m-HfO$_2$($\bar{1}$11) surface, modified from bare by replacing O with 2 F (1.5 nm⁻²), recoil ejection of HfF from the surface, 25.41 eV recoil along the outward surface normal applied to HfF as a unit, bridging ligands included, 6 Hf-O and 1 F-Hf surface bonds, Hf 1.93 Å beneath the topmost atom, 1.31 nm² supercell, T = 0 K, single MD trajectory, fragment taken as the kicked atoms with any ligands carried along, less any that detached
functional: r2SCAN molecular dynamics
fragment rise at 231.02 fs: 6.53 Å

sinoite (Si$_2$N$_2$O), Si-site Bi, total spin moment of 1 μB in the 0 charge state and 0 μB in the -1 charge state
functional: DD-r2SCAN
remark: such values missed their lab check
vertical emission energy for radiative electron capture at charge state 0: 3.50 eV
vertical excitation energy from the defect level to the CBM, initial charge state -1: 5.85 eV
vertical emission energy for radiative capture of a hole by the defect in charge state -1: 2.19 eV
vertical photoionization energy for hole emission from charge state 0: 4.54 eV

α-Al$_2$O$_3$, Al-site Tc, total spin moment of 2 μB in the +2 charge state and 3 μB in the +1 charge state
functional: HISS
remark: such values missed their lab check
vertical emission energy for radiative electron capture at charge state +2: 6.85 eV
vertical excitation energy from the defect level to the CBM, initial charge state +1: 9.32 eV
vertical emission energy for radiative capture of a hole by the defect in charge state +1: 0.13 eV
vertical photoionization energy for hole emission from charge state +2: 2.59 eV

amorphous indium zinc oxide with an atomic In:Zn ratio of 5:1, O atom (bonded to 3 In; 2.99 Å from the defect) at interstitial H (charge -1; as H on metal; nearest metals In at 1.8 Å, In at 2.3 Å, In at 2.4 Å, In at 3.6 Å and In at 3.7 Å)
functional: LAK on r2SCAN geometries
remark: such values missed their lab check; a learned potential made the glass; usually not the lowest form at this charge; includes a lasting rearrangement of the glass
¹⁷O quadrupolar coupling constant C_Q: 3.99 MHz

Pbcn-phase HfO$_2$ with Mg and W substituting 6.25% and 6.25% of the cations, respectively, relaxed lattice parameters and positions (zero stress), one Hf$_{28}$Mg$_2$W$_2$O$_{64}$ SQS, no configurational averaging
functional: HSE06 on r2SCAN+rVV10 geometries
remark: not checked against measurements
energy above the polar orthorhombic phase (Pca2_1): -29.3 meV per formula unit

BN, recoiling N atom, hexagonal BN structure, bonded to 3 B, 192-atom cell at 0 K, at r2SCAN+rVV10's lattice, kicked about 3° off [-1010], 3° from pointing at a bonded neighbour, on a line that passes 0.1 Å from the B atom 1.4 Å ahead
functional: r2SCAN molecular dynamics
remark: not checked against measurements; from the kinematics of one head-on collision with a free atom
threshold Xe ion energy for any lasting displacement damage: 243 eV
threshold electron energy for any lasting knock-on damage: 391 keV

substitutional indium (In_Si) near the interface in an amorphous SiO$_2$-on-InGaZnO$_4$ stack, both layers amorphous, 0.2 Å into the amorphous SiO2 from interface 1, at a site bonded to 4 O, Fermi level at the VBM of amorphous InGaZnO4, against tetragonal In and Si
functional: r2SCAN
remark: one site in one model; not checked against measurements
formation energy of the 0 charge state: 6.02 eV
formation energy of the -1 charge state: 6.37 eV

α-cristobalite SiO2(101) with 2.4 OSiMe3 and 2.4 OH per nm², O atom (in a molecule with no bond to the surface; bonded to C; accepting an H bond from O) of intact adsorbed tBuCOOH, coverage 0.61 per nm²
functional: HSE06 ΔSCF on r2SCAN+rVV10 geometries
remark: its lab check passed, but had no case like this; one of several forms of this termination; at best metastable, as a reacted form is lower
O 1s core ionization energy (relative to the vacuum level of the surface with no adsorbate, calibrated using one experimental peak): 536.91 eV
O 1s BE shift from the substrate signal: -0.31 eV

a-In–Ga–Zn–O with cation ratio In:Ga:Zn = 1:3:6, Zn atom (neighbours O at 1.96, 1.98, 2.07 and 2.24 Å; H at 1.68 Å; nearest metal Zn at 2.74 Å; 1.68 Å from the defect) at two interstitial H from a split H2 (charge 0; as one H on metal and a hydroxyl; the metals nearest to either H are Zn at 1.7 Å, Zn at 1.8 Å, Ga at 2.3 Å, Zn at 2.5 Å and In at 2.7 Å)
functional: LAK on r2SCAN geometries
remark: such values missed their lab check; a learned potential made the glass
electric quadrupole interaction constant C_Q(⁶⁷Zn): 12.2 MHz
asymmetry η$_Q$ of the quadrupole coupling tensor: 0.83

cubic Y2O3 (Ia-3), interstitial H next to interstitial O, charge +1, C1 symmetry
functional: RPBE at r2SCAN's lattice
remark: the structure may be metastable in r2SCAN
H–O bond length at the defect: 0.996 Å
H···O distance from the defect H atom to the nearest acceptor it points toward: 1.869 Å
bond length r(O–O) in the defect center: 1.492 Å

Nb in place of one Al atom in the top plane of the Al(111) surface
functional: rev-vdW-DF2
perpendicular height of niobium measured from the outermost atoms of the clean surface: -0.21 Å
displacement Δr of Nb from its nominal lattice site: 0.21 Å
nearest Nb–Al separation: 2.73 Å
Bader net atomic charge Q(Nb): -0.37 e
largest shift in a host atom's position: 0.07 Å

the reaction AlH(CH3)2* → AlH(CH3)* + CH3* on Al-terminated Al3Ti(110) precovered with 3.6 N(CH3)2 per nm², 1.4 nm² cell
functional: harmonic transition-state theory on r2SCAN+rVV10//rev-vdW-DF2
remark: the same calculation in rev-vdW-DF2 missed its lab check on clean surfaces' barriers; the layer rearranges into a higher form than its reference, and a lower one may exist; the saddle has no imaginary mode on a rigid slab
log10 of the backward rate constant in site⁻¹ s⁻¹ at 300 °C and unit coverages: 7.6

Si(111), with one CH3 on each top Si atom, one impact of a neutral 50 eV Ar atom, incident along the normal, on a line that passes 1.03 Å from H 2.3 Å above the top and 1.30 Å from H 2.3 Å above the top, slab at 0 K
functional: r2SCAN molecular dynamics
remark: the slab is thin for this impact; one trajectory, not a mean
maximum depth d$_{max}$ of Ar below the topmost host atom (negative above it): 4.80 Å

amorphous indium zinc oxide with an atomic In:Zn ratio of 1:5, O atom (bonded to 1 In and 3 Zn; 3.01 Å from the defect) at an O vacancy holding two H (charge +2; as one H on metal and a hydroxyl; the missing O was bonded to 2 In and 2 Zn; nearest metals Zn at 1.9 Å, Zn at 1.9 Å, In at 2.6 Å, In at 2.9 Å and Zn at 3.3 Å)
functional: LAK on r2SCAN geometries
remark: such values missed their lab check; a learned potential made the glass
¹⁷O quadrupolar coupling constant C_Q: -2.74 MHz

beta-Si$_3$N$_4$, Hf–B defect pair (Hf$_{\mathrm{Si}}$–B$_{\mathrm{Si}}$), charge 0, spin 1/2, about Cs symmetry, nucleus: N with 1 B at 1.56 Å and 2 Si at 1.73 to 1.74 Å, 2.5 Å from the atom with the most spin, mean of 2 alike
functional: r2SCAN on HSE06 geometries
remark: in a test radical the isotropic part was over 25% off the all-electron value
¹⁴N Fermi contact hyperfine constant: 5.43 MHz
nitrogen-14 anisotropic hyperfine parameter (A∥ − a)/2: 3.07 MHz

clean (100)-oriented TiN surface, intact adsorbed H2Se, surface coverage 0.86 nm⁻²
functional: r2SCAN on r2SCAN+rVV10 geometries
Φ_(surface+adsorbate): 2.50 eV